Computed values

[r2SCAN] C dangling bond (backed by three C, a C on a Si site of the top layer) with added Cl near the interface of SiO2 on the polar faces of 4H-SiC (model 4), 1.1 Å from the SiO₂/4H-SiC(0001) Si-face interface (interface 1), on the 4H-SiC side (remark: one site in one model; the site was built around H, so may be tight; a lower structure may be missing; not checked against measurements): passivation reaction energy (negative if exothermic) exchanging atoms with Cl2 molecules (Fermi level at mid-gap of 4H-SiC) = -1.26 eV, passivation reaction energy (negative if exothermic) from HCl, releasing 1/2 H2 (Fermi level at mid-gap of 4H-SiC) = -0.30 eV
[r2SCAN ΔSCF] c-In₂O₃, silicon–vacancy complex (Si_In–V_In), charge -2, on the In site with 6 O at 2.18 Å and the In site with 6 O at 2.13 to 2.23 Å, atom: Si with 4 O at 1.63 to 1.68 Å, part of the defect (remark: such values missed their lab check; the frozen core may make Si's shifts 10 to 20% too large): core-level Si 2p binding-energy shift (relative to Si on In's site at charge +1) = -1.52 eV, initial-state part of the Si 2p shift (relative to Si on In's site at charge +1) = -1.88 eV, final-state (screening) part of the Si 2p shift (relative to Si on In's site at charge +1) = 0.36 eV
[RPBE//r2SCAN+rVV10] clean (0001) facet of Ru, reaction C4H9S* + H2O → BuSH + OH* at a full inhibitor layer of butanethiol (bound by BuSH → C4H9S* + ½ H2; 5.7 per nm²), supercell area of 1.57 nm² (remark: r2SCAN+rVV10 missed its lab check on layers' densities and losses; a higher saddle may lie on the way): activation barrier (from the adsorbed state) = 0.90 eV, transition-state energy (relative to the separated reactants) = 1.78 eV
[PBE0-D3(BJ)/SMD//B3LYP-D4] aqueous cleavage of the Si-N bond of Si(NHSiH3)3-NH2 (a cluster model of silicon nitride) by HO2⁻ (keeping its O-O bond), 3 additional explicit water molecules, 1 M etchant, associative pathway, not the lowest path found (remark: this method missed its lab check; ωB97M-V's Si-N barriers are far below those from measured etch rates): Gibbs energy barrier at 25 °C (largest rise from the reactants or any minimum reached first) = 47.5 kJ/mol
[r2SCAN] Al substituting for Ir at the coincidence interface of IrAl(110) with Ta-terminated WC-type TaN(0001), one antisite atom per 1.14 nm², matched at 9:16 surface cells, rotated by 5.9°, TaN strained by -0.4% and -4.2% (remark: not checked against measurements; an idealized interface, with no sites tried inside the TaN): segregation energy from a substitutional site in bulk IrAl (negative if bound) (most stable site) = -0.60 eV
[LDA on r2SCAN+rVV10 geometries] freestanding polar orthorhombic (Pmn2_1) HfO₂ (101) slab with 6 cation layers, indexed on a 3.4 × 5.1 × 3.8 Å cell, with 1 × (OH⁻ added on the positive face and H⁺ added on the negative face) per 26 Å² cell, faces named by its polarization as cut (remark: not checked against measurements; the film left that phase as it relaxed, and what it became depends on the search; sensitive to the arrangement of H): vacuum level at the polarization's positive face minus that at its negative face = 0.40 eV
[r2SCAN] amorphous mixed oxide of indium, gallium and zinc in the atomic proportions 3:2:1, interstitial H (charge -1; with two electrons trapped on metals) (remark: not checked against measurements; a learned potential made the glass; without the cell's charged background, about 0.2 eV higher per unit of positive charge; with the core hole its sign may differ; some sites may ionize in a larger cell; some sites include a lasting rearrangement of the glass; most sites are probably less stable than at charge +1): initial-state O 1s binding-energy shift (averaged over the O other than a hydroxyl's within 4 Å of the defect, relative to the same atoms without it, mean over 8 sites) = -0.07 eV, initial-state O 1s binding-energy shift (averaged over the O other than a hydroxyl's within 4 Å of the defect, relative to the same atoms without it, lowest of 8 sites) = -0.16 eV, initial-state O 1s binding-energy shift (averaged over the O other than a hydroxyl's within 4 Å of the defect, relative to the same atoms without it, highest of 8 sites) = 0.10 eV
[HSE06 ΔSCF on r2SCAN geometries] alpha-quartz O₂Si (P3₂21, #154), zirconium–lithium complex (Zr_Si–Liᵢ), charge +1, atom: Zr with 4 O at 1.91 to 1.99 Å, part of the defect (remark: such values missed their lab check, which had only other elements): core-level Zr 3d binding-energy shift (relative to Zr on Si's site at charge 0) = 1.31 eV